compound, space group, functional, result
MnCuTlS2, I-4m2, r²SCAN, hole eff. mass (ab plane) 1.1 m_e; hole effective mass along c 12 m_e
Cs2Mg(SeO4)2·6H2O, P21/c, r²SCAN, effective mass of holes in the b direction 21 m_e; effective hole mass along a direction tilted 13° from the normal to the b–c plane 27 m_e
Ni2TlCs3F9, P-3m1, r²SCAN+U, hole eff. mass (ab plane) 7.5 m_e
CaSiAs2, I-42d, r²SCAN, hole eff. mass (ab plane) 0.58 m_e; hole effective mass along c 0.20 m_e
C2H7N5O4, P21/c, r²SCAN+rVV10, a-axis hole effective mass 5.3 m_e; hole effective mass perpendicular to the ab plane 38 m_e
PaSbSe4, C2/m, r²SCAN+rVV10, mh* (14° from c) 0.31 m_e; effective mass of holes in the b direction 0.65 m_e; effective hole mass along a direction tilted 14° from the normal to the b–c plane 1.6 m_e
Sr2NiSe2O6Cl2, P21/c, r²SCAN+U, effective mass of holes at an angle of 19° to [101] 3.1 m_e; effective mass of holes in the b direction 9.5 m_e; hole effective mass at 21° from the a axis 18 m_e
NaMoO8P2, P212121, r²SCAN+U, a-axis hole effective mass 2.2 m_e